Simulation summary

DFT (r2SCAN) run on Y2ScRh3Ni3In3 in Imm2, no. 44 finished: formation energy = -0.58 eV atom⁻¹
PET-OMAD-S (machine-learned potential) run on Sr2PtZn in P4/mmm, no. 123 finished: B0 = 41 GPa
DFT (r2SCAN) run on CoAu5 in Cmmm, no. 65 (remark: not the ground state) finished: mass density = 17.25 g/cm^3, mean nearest-neighbour distance = 2.799 Å, unit cell dimension a = 3.874 Å, b-axis lattice constant = 12.47 Å, c = 4.159 Å, mean distance between the gold site and the 12 closest atoms = 2.881 Å
DFT (r2SCAN) run on TaNb2Mo2Rh in I4mm, no. 107, external pressure of 16 GPa finished: electronic DOS in a window of about ±0.4 eV centered on the Fermi energy = 0.607 states/eV per atom